Relaxed structures from a DFT study of the aqueous cleavage of the Si-N bond of Si(OH)-NH at a corner of the cage Si4(NH)6, whose other corners bear H (a cluster model of silicon nitride) by F⁻; 3 further explicit waters

They can include metastable forms and fragments. Learned potentials proposed many of the starting structures.

A reactant or product on its own (10 H, 6 N, 1 O and 4 Si atoms, singlet), relaxed in B3LYP-D4 in a continuum of water:
21
pbc="F F F"
O -2.154 1.833 -1.828
Si -1.023 1.157 -0.997
N -1.611 -0.643 -0.569
Si -0.444 -1.648 0.439
N -0.151 -0.717 1.849
Si 0.48 0.896 1.586
N 1.909 0.675 0.623
Si 1.687 -0.125 -0.905
N 0.962 -1.673 -0.542
N 0.486 0.783 -1.762
N -0.644 1.765 0.579
H -1.825 -1.119 -1.455
H -2.514 -0.566 -0.082
H -1.044 -2.962 0.708
H -0.812 -0.814 2.624
H 0.714 1.591 2.862
H 2.478 1.525 0.564
H 2.94 -0.283 -1.661
H 1.614 -2.434 -0.332
H 0.389 0.559 -2.755
H -1.438 2.2 1.054
